GaInPAs, film with its surfaces parallel to the (11-20) planes, thickness t ≈ 8 Å (ordered-cell indices), N substitution at the outermost As sites by PBEsol => mean nearest-neighbour distance 2.193 angstrom, geometric thickness (center to center of the outermost atoms) 6.011 angstrom, nearest-neighbour distance from a substitution site to the rest of the slab 1.849 angstrom
Ga6AsSb5 in No. 25, In_Ga defect (site 1 of 4), 1 of 12 replaced by LDA => calculated HOMO-LUMO gap 0.000 eV
Zr3HfN4 in No. 44, Cl_N defect (next to 2 Hf and 4 Zr), 6.25% Cl doping by LDA => DOS within ~0.4 eV of EF 0.287 states/eV per atom
WNbSe3Te in No. 6, As_Te defect (next to 3 W), 1 of 4 replaced by rev-vdW-DF2 => DOS within ~0.4 eV of EF 0.533 states/eV per atom
Al3PAs2 in No. 119, (1 0 0) slab, 5.9 Å slab by LDA => mean nearest-neighbour distance 2.386 angstrom, film thickness measured between the outermost atomic centers 4.436 angstrom, shortest interatomic contact 2.333 angstrom
In3Ni2 in No. 164, V_In^0 defect (11-fold site), cell size N_atoms = 30 by LDA => average outward displacement of the defect's nearest neighbors -0.085 angstrom, displacement d_max of the most displaced host atom 0.309 angstrom
CoCuSr4N4 in No. 12, (1 0 0) slab, 6.2 Å slab by PBEsol => surface energy γ 0.68 J/m^2
Zn2TeS in No. 115 by PBEsol => calculated band gap 1.01 eV; vs experiment: ZnS0.5Te0.5 (alloy): band gap 2.36 eV